Compound  Space group  Method  Remark  d ln M/d ln V  B [GPa]  measured
tetragonal Ag<sub>2</sub>GaGeS<sub>4</sub>  I-4  r²SCAN  -  0.55  61.2  -
hexagonal ScAgIn  P6<sub>3</sub>/mmc  r²SCAN  -  0.16  79.2  -
AgPt(PO4)2  P-1  r²SCAN  -  0.04  21.6  -
orthorhombic La<sub>12</sub>Co<sub>5</sub>Sn  Immm  r²SCAN  -  2.41  43.3  -
orthorhombic Y<sub>3</sub>GeO<sub>7</sub>  C222<sub>1</sub>  r²SCAN  -  0.19  159  -
orthorhombic Zr<sub>2</sub>CoRh  Pmn2<sub>1</sub>  r²SCAN  -  4.11  140  -
triclinic NdFeGe<sub>2</sub>  P-1  r²SCAN  4f moments left out  1.98  83.9  -
tetragonal V<sub>3</sub>PdAg  I4mm  r²SCAN  -  3.15  138  -
MnNi2PdN  P4/mmm  r²SCAN  -  0.70  195  -
FePt2Cu  P4/mmm  r²SCAN  -  0.32  220  -
LaRhIrAs2  P4/nmm  r²SCAN  -  2.31  150  -
tetragonal La<sub>5</sub>Co<sub>2</sub>Ge  I4/mcm  r²SCAN  -  2.70  46.0  -
monoclinic VNi<sub>5</sub>  C2/m  r²SCAN  -  17.8  229  -
FePt4  I4/m  r²SCAN  -  0.40  246  -
monoclinic Fe<sub>2</sub>Pt<sub>5</sub>  C2/c  r²SCAN  -  0.21  230  -
MgFeP  P4/nmm  r²SCAN  -  0.29  105  -
tetragonal HfVGa  P4/nmm  r²SCAN  -  5.07  130  -
tetragonal V<sub>4</sub>WMn<sub>5</sub>  P4/mmm  r²SCAN  -  2.29  103  -
tetragonal La<sub>4</sub>AgIn<sub>3</sub>  P4/mmm  r²SCAN  -  0.96  49.4  -
ScMnSb2  P4/nmm  r²SCAN  -  0.42  66.2  -
cubic TaCoNiGa  F-43m  r²SCAN  -  1.21  204  -
tetragonal SrMn<sub>2</sub>C<sub>2</sub>  I4/mmm  r²SCAN  -  0.49  118  -
trigonal CoNi  P-3m1  r²SCAN  -  0.59  217  -
rhombohedral SrYMg<sub>2</sub>Ni<sub>8</sub>  R3m  r²SCAN  -  1.64  116  -
cubic TaFeRu<sub>2</sub>  Fm-3m  r²SCAN  -  0.45  253  -
orthorhombic Hf<sub>2</sub>Co<sub>2</sub>Si  Cmmm  r²SCAN  -  3.97  131  -
tetragonal Rh<sub>2</sub>VIn  P4/mmm  r²SCAN  -  1.94  193  -
tetragonal CrMn<sub>2</sub>Rh<sub>9</sub>  P4/mmm  r²SCAN  -  1.17  224  -
monoclinic Ca<sub>4</sub>InGa  C2/c  r²SCAN  -  1.85  25.8  -
tetragonal Fe<sub>3</sub>S  I-4  r²SCAN  -  0.37  133  bulk modulus = 170 GPa (tetragonal, Cr3P type, 300 K, isothermal, fitted with K' = 2.6, X-ray diffraction compression)
tetragonal BaVNiP<sub>2</sub>  I-4m2  r²SCAN  -  1.55  77.2  -
orthorhombic SrCoO<sub>3</sub>  Cmc2<sub>1</sub>  r2SCAN+U  -  0.35  127  -